Calculated properties

| Compound | Symmetry | Case | Method | Remark | Result |
|---|---|---|---|---|---|
| ZrTi3Si8 | C222 | neutral Ti vacancy (site 1 of 2), 24-atom cell, from the pure elements | PBE | - | defect formation energy 3.97 eV |
| BaLa2Cl8 | C2/m | (100) surface, 8.4 Å film | PBEsol | - | electron affinity χ 3.40 eV |
| Li2TaNbO6 (lithium tantalum niobium oxide) | #148 | Zr on the Nb site (Zr_Nb), site fraction 1/4 | PBE | doubtful: the moment doesn't fit the electron count, so bands are partly filled on this k-mesh | cell spin magnetic moment 0.556 μB; highest spin magnetic moment among all atomic sites 0.027 μB |
| MgCdCl4 | C2/m | sheet, 1 layer | LDA | - | formation energy -1.60 eV/atom |
| TaMo2SbN2 | P4mm | (110) surface, 6.5 Å film | PET-OMAD-S (machine-learned potential) | - | surface formation energy 1.19 J/m^2 |
| 6H-CdI2 | #156 | ultrathin sheet, 4-layer-thick film | HSE06 | - | electron affinity χ 3.66 eV |
| CoB (cobalt boride) | #62 | (010) facet, 9.1 Å thick | PBEsol | - | average nearest-neighbor distance 1.932 Å; slab thickness d between the centres of the outermost atoms 7.536 Å; closest atom–atom distance 1.802 Å |
| BaSeS(010) | #9 | 9.8 Å thick | PBE | - | surface formation energy 0.50 J/m^2 |